Computed values

transition-state theory on RPBE with r²SCAN+rVV10's prefactor predicts that a single Ag adatom at an A step (with a square microfacet) of Au(111) (remark: the same calculation in r2SCAN+rVV10 missed its lab check on barriers) has a hop frequency per pathway along the bottom of the step at 25 °C of 1.7e+07 s⁻¹, a hop frequency per pathway along the bottom of the step at 100 °C of 1.9e+08 s⁻¹, a hop frequency per pathway along the bottom of the step at 250 °C of 3.1e+09 s⁻¹ and a hop frequency per pathway along the bottom of the step at 400 °C of 1.4e+10 s⁻¹.
transition-state theory on PBEsol predicts that a single Bi adatom at a type-A step edge (square microfacet) of Ti(0001) (remark: the same calculation in r2SCAN+rVV10 missed its lab check on barriers) has a hop frequency per pathway along the bottom of the step at 25 °C of 4.2e+08 s⁻¹, a hop frequency per pathway along the bottom of the step at 100 °C of 2e+09 s⁻¹, a hop frequency per pathway along the bottom of the step at 250 °C of 1.2e+10 s⁻¹ and a hop frequency per pathway along the bottom of the step at 400 °C of 3.4e+10 s⁻¹.
transition-state theory on PBEsol with r²SCAN+rVV10's prefactor gives a single Mn adatom at a densely packed step edge of Pt(100) (remark: the same calculation in r2SCAN+rVV10 missed its lab check on barriers) a hop frequency per pathway along the bottom of the step at 25 °C of 49 s⁻¹, a hop frequency per pathway along the bottom of the step at 100 °C of 7900 s⁻¹, a hop frequency per pathway along the bottom of the step at 250 °C of 2.6e+06 s⁻¹ and a hop frequency per pathway along the bottom of the step at 400 °C of 6.4e+07 s⁻¹.
transition-state theory on r²SCAN+rVV10 predicts that a single Au adatom at a close-packed step of Ir(100) (remark: this method missed its lab check on barriers) has a hop frequency per pathway along the bottom of the step at 25 °C of 260000 s⁻¹, a hop frequency per pathway along the bottom of the step at 100 °C of 6.7e+06 s⁻¹, a hop frequency per pathway along the bottom of the step at 250 °C of 2.7e+08 s⁻¹ and a hop frequency per pathway along the bottom of the step at 400 °C of 2.1e+09 s⁻¹.
transition-state theory on RPBE predicts that a single Ti adatom at a close-packed step of fcc Co(100) (remark: the same calculation in r2SCAN+rVV10 missed its lab check on barriers) has a hop frequency per pathway along the bottom of the step at 25 °C of 1.7e+09 s⁻¹, a hop frequency per pathway along the bottom of the step at 100 °C of 7.2e+09 s⁻¹, a hop frequency per pathway along the bottom of the step at 250 °C of 3.8e+10 s⁻¹ and a hop frequency per pathway along the bottom of the step at 400 °C of 9.5e+10 s⁻¹.
transition-state theory on r²SCAN+rVV10 with PBEsol's prefactor predicts that a single Mg adatom at an A step (with a square microfacet) of Hf(0001) (remark: this method missed its lab check on barriers; the slab's magnetism may be an artefact) has a hop frequency per pathway along the bottom of the step at 25 °C of 1.3e+08 s⁻¹, a hop frequency per pathway along the bottom of the step at 100 °C of 1e+09 s⁻¹, a hop frequency per pathway along the bottom of the step at 250 °C of 1.1e+10 s⁻¹ and a hop frequency per pathway along the bottom of the step at 400 °C of 4e+10 s⁻¹.
transition-state theory on r²SCAN+rVV10 gives a single Al adatom at a type-A step edge (square microfacet) of Ag(111) (remark: this method missed its lab check on barriers; the adatom is metastable, as it's lower once it enters or rearranges the surface) a hop frequency per pathway along the bottom of the step at 25 °C of 720000 s⁻¹, a hop frequency per pathway along the bottom of the step at 100 °C of 1.8e+07 s⁻¹, a hop frequency per pathway along the bottom of the step at 250 °C of 6.7e+08 s⁻¹ and a hop frequency per pathway along the bottom of the step at 400 °C of 5.1e+09 s⁻¹.
transition-state theory on PBEsol gives a single Cr adatom at a close-packed step of Rh(100) (remark: the same calculation in r2SCAN+rVV10 missed its lab check on barriers; functionals disagree on its spin) a hop frequency per pathway along the bottom of the step at 25 °C of 48 s⁻¹, a hop frequency per pathway along the bottom of the step at 100 °C of 8000 s⁻¹, a hop frequency per pathway along the bottom of the step at 250 °C of 2.7e+06 s⁻¹ and a hop frequency per pathway along the bottom of the step at 400 °C of 7e+07 s⁻¹.
transition-state theory on r²SCAN+rVV10 gives a single Ru adatom at an A step (with a square microfacet) of Os(0001) (remark: this method missed its lab check on barriers) a hop frequency per pathway along the bottom of the step at 25 °C of 3.2e-09 s⁻¹, a hop frequency per pathway along the bottom of the step at 100 °C of 6.2e-05 s⁻¹, a hop frequency per pathway along the bottom of the step at 250 °C of 4.8 s⁻¹ and a hop frequency per pathway along the bottom of the step at 400 °C of 2500 s⁻¹.
transition-state theory on RPBE with PBEsol's prefactor gives an isolated Fe atom adsorbed at the B-type ledge of Pd(111) (triangular microfacet geometry) (remark: the same calculation in r2SCAN+rVV10 missed its lab check on barriers; the adatom is metastable, as it's lower once it enters or rearranges the surface; the slab's magnetism may be an artefact) a hop frequency per pathway along the bottom of the step at 25 °C of 9.9e+06 s⁻¹, a hop frequency per pathway along the bottom of the step at 100 °C of 1.2e+08 s⁻¹, a hop frequency per pathway along the bottom of the step at 250 °C of 2e+09 s⁻¹ and a hop frequency per pathway along the bottom of the step at 400 °C of 9.8e+09 s⁻¹.
transition-state theory on RPBE with r²SCAN+rVV10's prefactor predicts that a single Pd adatom at a type-A step edge (square microfacet) of Re(0001) (remark: the same calculation in r2SCAN+rVV10 missed its lab check on barriers) has a hop frequency per pathway along the bottom of the step at 25 °C of 4.3 s⁻¹, a hop frequency per pathway along the bottom of the step at 100 °C of 1100 s⁻¹, a hop frequency per pathway along the bottom of the step at 250 °C of 610000 s⁻¹ and a hop frequency per pathway along the bottom of the step at 400 °C of 2e+07 s⁻¹.
transition-state theory on r²SCAN+rVV10 with PBEsol's prefactor predicts that a single Bi adatom at a B step (with a triangular microfacet) of Ru(0001) (remark: this method missed its lab check on barriers; the slab's magnetism may be an artefact) has a hop frequency per pathway along the bottom of the step at 25 °C of 20000 s⁻¹, a hop frequency per pathway along the bottom of the step at 100 °C of 730000 s⁻¹, a hop frequency per pathway along the bottom of the step at 250 °C of 4.4e+07 s⁻¹ and a hop frequency per pathway along the bottom of the step at 400 °C of 4.2e+08 s⁻¹.